Relaxed structures from a DFT study of Nb on Si's site at the 90° Shockley partial in Si (Fd-3m)

They can include metastable forms and reference structures, such as a clean host or a free molecule. Learned potentials proposed many of the starting structures, and made any amorphous part.

The defect in the dipole's cell (NbSi575, net moment 1 μB), relaxed in r2SCAN:
576
Lattice="18.8602 -18.9094 0.0129 21.0645 18.9094 -0.0214 0 0 15.3992" pbc="T T T"
Si 19.64 -16.154 0.02
Si 21.832 -15.361 0.017
Si 15.07 -12.998 0.017
Si 21.742 -13.007 0.01
Si 17.291 -12.204 0.019
Si 23.922 -12.158 0.013
Si 10.54 -9.866 0.016
Si 17.264 -9.839 0.011
Si 19.524 -6.684 0.002
Si 8.259 -5.885 0.011
Si 15.071 -5.894 0.005
Si 21.751 -5.895 0.002
Si 28.345 -5.93 0.02
Si 28.388 -3.585 0.028
Si 15.168 -3.526 0.002
Si 21.856 -3.536 0.004
Si 3.68 -2.76 0.021
Si 24.091 -2.749 -0.002
Si 17.737 -0.39 0.005
Si 1.082 0.393 0.031
Si 34.015 2.704 0.015
Si 7.34 2.79 0.002
Si 20.26 2.754 0.004
Si 13.745 2.895 0.016
Si 29.332 3.431 0.046
Si 22.51 3.547 0.004
Si 36.225 3.547 0.007
Si 15.954 3.607 0.006
Si 29.36 5.828 0.022
Si 16.015 5.942 0.009
Si 22.617 5.905 0.003
Si 31.607 6.642 0.001
Si 18.226 6.712 0.003
Si 24.861 6.679 0.007
Si 24.891 9.045 0.004
Si 11.645 9.062 -0.01
Si 18.248 9.057 0.005
Si 13.85 9.826 0.025
Si 20.455 9.849 -0.001
Si 27.126 9.827 0.016
Si 20.421 12.204 -0.003
Si 27.103 12.203 0.003
Si 16.021 12.94 -0.012
Si 22.63 12.994 -0.004
Si 22.536 15.352 -0.006
Si 18.104 16.132 -0.01
Si 3.348 -0.401 0.083
Si 7.63 0.427 0.072
Si 13.827 12.158 0.057
Si 30.601 -2.854 0.156
Si 13.349 0.613 0.262
Si 31.137 -0.611 0.66
Si 11.136 0.617 1.255
Si 33.34 -0.61 1.66
Si 20.662 -9.885 1.811
Si 11.72 -3.424 1.806
Si 10.578 2.868 1.76
Si 16.321 -16.152 1.945
Si 18.523 -15.349 1.946
Si 18.415 -12.993 1.942
Si 25.023 -12.959 1.922
Si 13.896 -12.258 1.941
Si 20.631 -12.229 1.936
Si 13.877 -9.862 1.922
Si 27.189 -9.819 1.905
Si 16.113 -9.056 1.921
Si 29.406 -9.095 1.925
Si 9.429 -9.042 1.945
Si 22.839 -9.03 1.914
Si 29.401 -6.776 1.932
Si 16.169 -6.68 1.942
Si 22.842 -6.679 1.924
Si 9.435 -6.637 1.931
Si 18.406 -5.871 1.907
Si 25.057 -5.904 1.921
Si 11.687 -5.824 1.87
Si 25.147 -3.551 1.925
Si 18.514 -3.514 1.92
Si 33.749 -2.899 1.928
Si 14.058 -2.7 1.907
Si 20.773 -2.74 1.924
Si 21.048 -0.391 1.909
Si 27.616 -0.425 1.883
Si 23.321 0.396 1.861
Si 37.708 0.399 1.916
Si 23.622 2.744 1.917
Si 4.076 2.756 1.936
Si 16.967 2.758 1.937
Si 32.731 3.383 1.931
Si 19.193 3.548 1.932
Si 25.916 3.492 1.915
Si 6.226 3.607 1.905
Si 12.712 3.731 1.921
Si 32.719 5.8 1.922
Si 19.297 5.903 1.929
Si 25.988 5.868 1.921
Si 12.735 6.038 1.93
Si 14.949 6.74 1.934
Si 21.521 6.698 1.928
Si 8.341 6.768 1.862
Si 28.265 9.028 1.939
Si 14.954 9.067 1.945
Si 21.554 9.057 1.927
Si 17.153 9.848 1.929
Si 23.779 9.845 1.926
Si 17.117 12.191 1.927
Si 23.755 12.21 1.924
Si 19.309 12.988 1.923
Si 25.979 13.007 1.928
Si 19.211 15.337 1.915
Si 21.396 16.141 1.917
Si 21.081 18.499 1.928
Si 31.593 -6.011 2.02
Si 4.834 -3.537 1.95
Si 27.363 -2.783 1.955
Si 7.057 -2.708 1.957
Si 14.53 -0.372 2.009
Si 4.48 0.41 2.002
Si 16.748 0.404 1.96
Si 30.383 2.646 2.031
Si 28.25 6.629 1.961
Si 31.575 -3.687 2.089
Si 6.793 -0.341 2.108
Si 29.812 0.339 2.322
Si 11.234 -0.342 3.462
Si 34.246 0.326 3.679
Si 9.468 3.683 3.695
Si 23.888 -9.853 3.848
Si 26.088 -9.069 3.837
Si 26.092 -6.741 3.848
Si 12.792 -6.632 3.826
Si 19.554 -6.531 3.84
Si 21.79 -5.842 3.848
Si 21.88 -3.501 3.846
Si 24.1 -2.73 3.846
Si 10.659 -2.649 3.754
Si 24.308 -0.384 3.822
Si 36.562 -0.421 3.785
Si 1.102 0.402 3.848
Si 26.523 0.381 3.775
Si 33.974 2.688 3.83
Si 13.685 2.783 3.827
Si 22.524 3.542 3.844
Si 36.196 3.508 3.839
Si 22.628 5.905 3.847
Si 9.449 6.008 3.764
Si 24.875 6.683 3.844
Si 18.237 9.039 3.85
Si 24.909 9.059 3.846
Si 20.413 12.194 3.848
Si 27.146 12.251 3.848
Si 22.62 12.983 3.847
Si 22.519 15.339 3.842
Si 18.108 16.143 3.839
Si 19.646 -16.148 3.872
Si 21.833 -15.347 3.873
Si 15.043 -13.043 3.865
Si 21.737 -12.997 3.871
Si 17.262 -12.257 3.87
Si 23.926 -12.195 3.858
Si 10.546 -9.872 3.865
Si 17.12 -9.908 3.87
Si 12.775 -9.032 3.851
Nb 19.489 -9.044 3.867
Si 28.308 -6.04 3.853
Si 15.054 -5.869 3.864
Si 8.322 -5.805 3.865
Si 28.332 -3.732 3.862
Si 34.817 -3.613 3.88
Si 15.129 -3.492 3.869
Si 8.311 -3.39 3.855
Si 3.655 -2.769 3.865
Si 17.423 -2.743 3.863
Si 3.334 -0.409 3.872
Si 17.725 -0.392 3.92
Si 13.431 0.426 3.9
Si 19.997 0.399 3.87
Si 26.99 2.706 3.876
Si 20.273 2.751 3.854
Si 7.294 2.892 3.857
Si 15.902 3.556 3.856
Si 29.356 5.822 3.917
Si 15.992 5.908 3.858
Si 31.608 6.634 3.857
Si 18.208 6.689 3.852
Si 11.642 6.773 3.851
Si 11.639 9.093 3.858
Si 13.857 9.817 3.877
Si 20.445 9.838 3.852
Si 27.148 9.859 3.856
Si 13.841 12.139 3.909
Si 16.019 12.955 3.862
Si 30.466 -2.871 4.025
Si 29.326 3.424 3.98
Si 7.703 0.602 4.124
Si 29.91 -0.62 4.53
Si 9.907 0.607 5.124
Si 27.696 -0.613 5.521
Si 10.445 2.851 5.628
Si 11.71 -3.434 5.739
Si 33.412 -0.436 5.716
Si 37.695 0.388 5.706
Si 8.356 6.748 5.714
Si 21.102 18.506 5.744
Si 16.295 -16.164 5.79
Si 18.504 -15.366 5.797
Si 18.406 -13.01 5.799
Si 25.022 -12.945 5.797
Si 20.629 -12.26 5.818
Si 13.934 -12.213 5.789
Si 13.885 -9.836 5.792
Si 27.195 -9.828 5.757
Si 16.112 -9.054 5.811
Si 29.4 -9.065 5.792
Si 9.426 -9.049 5.791
Si 22.809 -9.049 5.776
Si 16.177 -6.686 5.775
Si 22.815 -6.701 5.778
Si 29.397 -6.743 5.8
Si 9.433 -6.647 5.787
Si 31.601 -6.002 5.843
Si 18.418 -5.897 5.796
Si 25.029 -5.94 5.774
Si 11.68 -5.832 5.764
Si 4.818 -3.554 5.781
Si 25.093 -3.604 5.776
Si 18.53 -3.536 5.785
Si 27.302 -2.895 5.768
Si 33.704 -2.797 5.785
Si 7.027 -2.711 5.771
Si 14.018 -2.695 5.817
Si 20.786 -2.746 5.777
Si 21.065 -0.397 5.79
Si 4.319 0.403 5.824
Si 16.589 0.41 5.843
Si 23.305 0.407 5.771
Si 4.08 2.766 5.786
Si 16.955 2.752 5.783
Si 23.6 2.756 5.78
Si 19.19 3.541 5.775
Si 25.875 3.528 5.781
Si 32.854 3.502 5.789
Si 6.235 3.628 5.801
Si 12.658 3.584 5.753
Si 12.703 5.929 5.761
Si 19.295 5.9 5.776
Si 25.972 5.894 5.78
Si 32.779 5.876 5.778
Si 14.915 6.697 5.783
Si 21.523 6.689 5.773
Si 28.228 6.664 5.811
Si 14.937 9.036 5.798
Si 21.555 9.049 5.773
Si 28.256 9.049 5.788
Si 17.144 9.817 5.776
Si 23.78 9.833 5.773
Si 17.12 12.158 5.772
Si 23.75 12.198 5.769
Si 19.305 12.986 5.771
Si 25.971 12.992 5.771
Si 19.215 15.343 5.766
Si 21.403 16.144 5.767
Si 20.64 -9.923 5.917
Si 31.579 -3.68 5.897
Si 6.527 -0.377 5.884
Si 14.267 -0.333 5.946
Si 30.632 2.676 5.891
Si 31.229 0.368 6.177
Si 9.814 -0.374 7.309
Si 26.777 0.331 7.538
Si 10.408 -2.682 7.596
Si 24.454 -0.409 7.638
Si 34.517 0.369 7.602
Si 9.464 3.675 7.587
Si 9.441 5.998 7.641
Si 19.64 -16.158 7.723
Si 21.834 -15.374 7.733
Si 15.068 -13.001 7.719
Si 21.746 -13.025 7.737
Si 17.289 -12.208 7.724
Si 23.92 -12.162 7.711
Si 10.534 -9.867 7.724
Si 17.255 -9.843 7.723
Si 23.908 -9.816 7.708
Si 12.763 -9.053 7.712
Si 26.115 -9.037 7.686
Si 12.812 -6.668 7.677
Si 19.524 -6.695 7.713
Si 26.13 -6.697 7.698
Si 8.259 -5.885 7.71
Si 15.07 -5.897 7.704
Si 21.748 -5.898 7.707
Si 28.342 -5.931 7.721
Si 28.387 -3.586 7.73
Si 34.808 -3.635 7.685
Si 8.185 -3.512 7.699
Si 15.168 -3.529 7.704
Si 21.854 -3.539 7.706
Si 3.68 -2.76 7.721
Si 24.09 -2.751 7.699
Si 17.439 -2.745 7.708
Si 17.739 -0.398 7.713
Si 36.725 -0.414 7.665
Si 1.082 0.39 7.732
Si 19.979 0.403 7.694
Si 27.024 2.692 7.667
Si 34.014 2.703 7.716
Si 7.34 2.789 7.702
Si 20.26 2.752 7.705
Si 13.744 2.895 7.715
Si 29.331 3.43 7.747
Si 22.51 3.546 7.705
Si 36.223 3.544 7.707
Si 15.953 3.607 7.705
Si 29.359 5.827 7.723
Si 16.015 5.942 7.708
Si 22.617 5.904 7.704
Si 31.605 6.641 7.702
Si 11.645 6.74 7.681
Si 18.226 6.711 7.702
Si 24.861 6.678 7.707
Si 24.891 9.045 7.703
Si 11.644 9.062 7.688
Si 18.248 9.057 7.703
Si 13.849 9.826 7.723
Si 20.456 9.849 7.698
Si 27.126 9.827 7.715
Si 20.422 12.204 7.696
Si 27.103 12.203 7.702
Si 16.021 12.94 7.688
Si 22.63 12.993 7.695
Si 22.536 15.352 7.693
Si 18.104 16.131 7.69
Si 19.48 -9.056 7.756
Si 3.349 -0.402 7.783
Si 7.629 0.426 7.772
Si 13.826 12.158 7.756
Si 30.6 -2.855 7.857
Si 13.349 0.613 7.962
Si 31.136 -0.611 8.362
Si 11.135 0.616 8.953
Si 33.34 -0.607 9.362
Si 11.719 -3.424 9.506
Si 10.579 2.867 9.459
Si 16.323 -16.149 9.645
Si 18.524 -15.349 9.647
Si 18.422 -12.993 9.644
Si 25.024 -12.959 9.622
Si 13.893 -12.257 9.642
Si 20.629 -12.204 9.645
Si 13.886 -9.864 9.635
Si 27.193 -9.82 9.607
Si 16.126 -9.064 9.644
Si 29.409 -9.095 9.625
Si 9.421 -9.042 9.649
Si 22.804 -9.041 9.631
Si 29.403 -6.776 9.631
Si 16.167 -6.687 9.64
Si 22.836 -6.69 9.63
Si 9.433 -6.638 9.632
Si 18.414 -5.905 9.634
Si 25.051 -5.908 9.623
Si 11.686 -5.823 9.57
Si 25.142 -3.556 9.626
Si 4.834 -3.537 9.649
Si 18.518 -3.54 9.638
Si 33.75 -2.897 9.629
Si 14.057 -2.7 9.607
Si 20.77 -2.748 9.627
Si 21.047 -0.397 9.611
Si 27.612 -0.428 9.583
Si 23.319 0.391 9.562
Si 37.709 0.4 9.616
Si 4.081 2.745 9.644
Si 23.62 2.741 9.618
Si 16.966 2.761 9.636
Si 32.731 3.384 9.632
Si 19.193 3.549 9.632
Si 25.914 3.49 9.615
Si 6.227 3.607 9.605
Si 12.712 3.731 9.62
Si 32.718 5.799 9.623
Si 19.296 5.904 9.628
Si 25.986 5.867 9.621
Si 12.735 6.038 9.629
Si 14.949 6.741 9.632
Si 21.521 6.699 9.627
Si 8.342 6.767 9.562
Si 28.26 9.027 9.641
Si 14.955 9.068 9.643
Si 21.554 9.058 9.626
Si 17.154 9.848 9.628
Si 23.779 9.845 9.626
Si 17.117 12.19 9.627
Si 23.755 12.21 9.624
Si 19.309 12.987 9.622
Si 25.978 13.006 9.627
Si 19.211 15.337 9.615
Si 21.397 16.14 9.617
Si 21.08 18.498 9.628
Si 20.596 -9.846 9.657
Si 31.595 -6.011 9.72
Si 27.359 -2.785 9.656
Si 7.058 -2.71 9.657
Si 14.53 -0.372 9.708
Si 4.483 0.402 9.706
Si 16.746 0.408 9.661
Si 30.383 2.645 9.732
Si 28.248 6.628 9.662
Si 31.576 -3.687 9.79
Si 6.795 -0.344 9.808
Si 29.809 0.338 10.022
Si 11.233 -0.341 11.161
Si 34.252 0.335 11.378
Si 9.47 3.682 11.395
Si 26.092 -9.069 11.536
Si 26.095 -6.741 11.547
Si 12.792 -6.632 11.525
Si 21.85 -3.547 11.548
Si 24.077 -2.757 11.546
Si 10.658 -2.648 11.453
Si 24.295 -0.403 11.522
Si 36.565 -0.418 11.485
Si 1.104 0.401 11.548
Si 26.513 0.37 11.475
Si 33.985 2.702 11.53
Si 13.685 2.784 11.526
Si 22.523 3.541 11.543
Si 36.209 3.53 11.538
Si 22.627 5.905 11.547
Si 9.451 6.007 11.463
Si 24.874 6.683 11.544
Si 18.237 9.04 11.549
Si 24.906 9.059 11.546
Si 20.412 12.193 11.548
Si 27.145 12.251 11.547
Si 22.619 12.983 11.547
Si 22.518 15.338 11.542
Si 18.109 16.145 11.539
Si 19.648 -16.15 11.572
Si 21.834 -15.348 11.574
Si 15.062 -13.013 11.561
Si 21.735 -12.996 11.568
Si 17.286 -12.215 11.565
Si 23.926 -12.194 11.557
Si 10.543 -9.872 11.565
Si 23.893 -9.851 11.551
Si 17.259 -9.85 11.562
Si 19.483 -9.058 11.559
Si 12.771 -9.032 11.55
Si 19.521 -6.698 11.553
Si 28.31 -6.04 11.552
Si 15.055 -5.87 11.563
Si 21.746 -5.902 11.552
Si 8.321 -5.805 11.565
Si 28.332 -3.732 11.562
Si 34.818 -3.611 11.58
Si 15.128 -3.492 11.568
Si 8.31 -3.391 11.555
Si 3.654 -2.773 11.566
Si 17.421 -2.738 11.563
Si 3.334 -0.414 11.573
Si 17.723 -0.389 11.619
Si 13.43 0.427 11.599
Si 19.995 0.4 11.569
Si 26.985 2.698 11.576
Si 20.272 2.751 11.553
Si 7.297 2.893 11.556
Si 15.9 3.56 11.554
Si 29.354 5.82 11.617
Si 15.991 5.91 11.557
Si 31.605 6.633 11.556
Si 18.207 6.69 11.551
Si 11.643 6.773 11.551
Si 11.645 9.093 11.555
Si 13.861 9.817 11.576
Si 20.444 9.838 11.551
Si 27.144 9.858 11.556
Si 13.843 12.139 11.608
Si 16.021 12.956 11.561
Si 30.466 -2.87 11.724
Si 29.322 3.42 11.68
Si 7.704 0.602 11.824
Si 29.909 -0.619 12.23
Si 9.908 0.607 12.824
Si 27.695 -0.614 13.221
Si 10.446 2.851 13.328
Si 11.709 -3.433 13.438
Si 33.414 -0.431 13.414
Si 37.696 0.393 13.405
Si 8.357 6.747 13.413
Si 21.102 18.507 13.444
Si 16.299 -16.157 13.488
Si 18.507 -15.359 13.494
Si 18.412 -13 13.492
Si 25.022 -12.944 13.496
Si 13.938 -12.208 13.486
Si 20.621 -12.208 13.492
Si 20.589 -9.851 13.465
Si 13.911 -9.831 13.472
Si 27.206 -9.829 13.45
Si 22.798 -9.057 13.474
Si 29.409 -9.064 13.489
Si 9.423 -9.048 13.489
Si 16.147 -9.049 13.484
Si 16.182 -6.681 13.478
Si 22.819 -6.711 13.477
Si 29.401 -6.742 13.499
Si 9.433 -6.647 13.486
Si 31.604 -6.001 13.541
Si 18.425 -5.9 13.476
Si 25.03 -5.942 13.472
Si 11.68 -5.831 13.463
Si 4.819 -3.555 13.482
Si 25.091 -3.606 13.475
Si 18.532 -3.54 13.474
Si 27.301 -2.896 13.466
Si 33.705 -2.794 13.483
Si 7.028 -2.712 13.471
Si 14.017 -2.693 13.516
Si 20.783 -2.747 13.475
Si 21.065 -0.397 13.487
Si 4.32 0.4 13.522
Si 16.586 0.418 13.538
Si 23.304 0.405 13.47
Si 4.083 2.763 13.482
Si 16.953 2.757 13.48
Si 23.6 2.755 13.479
Si 19.189 3.543 13.474
Si 25.874 3.527 13.48
Si 32.857 3.506 13.487
Si 6.236 3.629 13.5
Si 12.659 3.584 13.454
Si 12.703 5.929 13.461
Si 19.294 5.901 13.475
Si 25.971 5.893 13.479
Si 32.782 5.879 13.476
Si 14.915 6.697 13.484
Si 21.522 6.69 13.472
Si 28.227 6.663 13.51
Si 14.938 9.036 13.499
Si 21.554 9.049 13.473
Si 28.253 9.048 13.487
Si 17.145 9.816 13.476
Si 23.779 9.833 13.473
Si 17.121 12.158 13.472
Si 23.75 12.198 13.469
Si 19.305 12.987 13.471
Si 25.971 12.991 13.471
Si 19.215 15.343 13.466
Si 21.403 16.144 13.467
Si 31.581 -3.678 13.596
Si 6.528 -0.377 13.584
Si 14.265 -0.331 13.645
Si 30.634 2.678 13.589
Si 31.23 0.37 13.875
Si 9.814 -0.373 15.009
Si 26.778 0.332 15.237
Si 10.408 -2.682 15.296
Si 24.455 -0.407 15.337
Si 34.517 0.37 15.302
Si 9.464 3.676 15.287
Si 9.441 5.998 15.341
Si 23.924 -9.814 15.391
Si 12.772 -9.052 15.392
Si 19.487 -9.045 15.371
Si 26.127 -9.035 15.374
Si 12.813 -6.666 15.374
Si 26.134 -6.696 15.395
Si 34.808 -3.635 15.383
Si 8.185 -3.511 15.399
Si 17.436 -2.734 15.389
Si 36.725 -0.413 15.363
Si 19.978 0.406 15.39
Si 27.025 2.693 15.366
Si 11.646 6.74 15.382
